Calculated properties

- gaseous NiMe2(tmeda), name: dimethyl(tetramethylethylenediamine)nickel: G0W0@ωB97X-D3(BJ)//ωB97X-D3(BJ) (remark: not checked against measurements) binding energy of occupied level 25 counted down from the HOMO, degenerate levels counted once 20.8 eV, binding energy of occupied level 26 counted down from the HOMO, degenerate levels counted once 22.1 eV, binding energy of occupied level 27 counted down from the HOMO, degenerate levels counted once 23.4 eV, binding energy of occupied level 28 counted down from the HOMO, degenerate levels counted once 24.7 eV, binding energy of occupied level 29 counted down from the HOMO, degenerate levels counted once 28.9 eV, binding energy of occupied level 30 counted down from the HOMO, degenerate levels counted once 29.6 eV
- gaseous Sn(NEtMe)3, name: tris(ethylmethylamido)tin: G0W0@ωB97X-D3(BJ)//ωB97X-D3(BJ) (remark: not checked against measurements) binding energy of occupied level 25 counted down from the HOMO, degenerate levels counted once 23.7 eV, binding energy of occupied level 26 counted down from the HOMO, degenerate levels counted once 27.0 eV
- gaseous Ru(CO)3(thf), name: tricarbonyl(tetrahydrofuran)ruthenium: G0W0@ωB97X-D3(BJ)//ωB97X-D3(BJ) (remark: not checked against measurements) binding energy of occupied level 25 counted down from the HOMO, degenerate levels counted once 26.0 eV, binding energy of occupied level 26 counted down from the HOMO, degenerate levels counted once 33.0 eV, binding energy of occupied level 27 counted down from the HOMO, degenerate levels counted once 33.6 eV
- gaseous InMe(NiPr2), name: (diisopropylamido)(methyl)indium: G0W0@ωB97X-D3(BJ)//ωB97X-D3(BJ) (remark: not checked against measurements) binding energy of occupied level 25 counted down from the HOMO, degenerate levels counted once 24.8 eV, binding energy of occupied level 26 counted down from the HOMO, degenerate levels counted once 27.0 eV
- gaseous Fe(acac)3, name: tris(acetylacetonato)iron: G0W0@ωB97X-D3(BJ)//ωB97X-D3(BJ) (remark: not checked against measurements) binding energy of occupied level 25 counted down from the HOMO, degenerate levels counted once 14.7 eV, binding energy of occupied level 26 counted down from the HOMO, degenerate levels counted once 14.8 eV, binding energy of occupied level 27 counted down from the HOMO, degenerate levels counted once 14.8 eV, binding energy of occupied level 28 counted down from the HOMO, degenerate levels counted once 15.0 eV, binding energy of occupied level 29 counted down from the HOMO, degenerate levels counted once 15.1 eV, binding energy of occupied level 30 counted down from the HOMO, degenerate levels counted once 15.2 eV